First-principles data

Mn8Nb2TiZr (P3m1) by HSE06 (remark: doubtful: the cell isn't fully relaxed) -> volume per atom 12.8 Å³/atom
Al2Co3Cu (P4/mmm) by PET-OMat-S (machine-learned potential) -> bulk modulus K 172 GPa